Calculated properties

cubic InAs [F-43m] by HSE06 with spin-orbit coupling -> valley splitting Δ_v of the valence band edge at the HSE06 level 0.000 meV, direct–fundamental bandgap difference ΔE_g in HSE06 with SOC 0.00 eV
cubic GeSi₇ [P-43m] by HSE06 with spin-orbit coupling -> valley splitting Δ_v of the valence band edge at the HSE06 level 0.000 meV, direct–fundamental bandgap difference ΔE_g in HSE06 with SOC 0.00 eV